Calculated properties

Crystal	Space group	Method	Result
AlMgBa	No. 62	r2SCAN	mean Bader charge (Ba) 1.06 e; mean Bader charge (Mg) 1.09 e; mean Bader charge (Al) -2.15 e
Ag2Mg3Y	No. 191	r2SCAN	states at the Fermi level 0.56 per eV per atom
NiCa6N5	No. 193	r2SCAN	field gradient Vzz (Ca) 4.19 ×10²¹ V/m²; field gradient's asymmetry (Ca) 0.18; quadrupole coupling size (Ca) 4.14 MHz; highest NQR line (Ca) 0.884 MHz; field gradient Vzz (Ni) -17.3 ×10²¹ V/m²; field gradient's asymmetry (Ni) 0.47
Zn3RuSc2	No. 194	r2SCAN	mean Bader charge (Sc) 1.49 e; mean Bader charge (Ru) -1.55 e; mean Bader charge (Zn) -0.47 e
NbNa3F7	No. 8	r2SCAN	nearest neighbours (Nb–F) 2.01 Å; nearest neighbours (Na–F) 2.23 Å
Co4Sc3P4	No. 71	r2SCAN	mean Bader basin volume (Sc) 9.7 Å³; mean Bader basin volume (Co) 11.5 Å³; mean Bader basin volume (P) 17.2 Å³
α-Sn2P2O7	No. 14	r2SCAN	hole mass (at 18° from [10−1]) 1.2 m_e; hole mass (along b) 1.5 m_e; hole mass (at 3° from [101]) 3.0 m_e
NaCdGaF6	P-31c	r²SCAN+SOC	valence spin splitting 0.00 meV; valence spin splitting coefficient α 0.00 eV Å; conduction spin splitting 0.00 meV; conduction spin splitting coefficient α 0.00 eV Å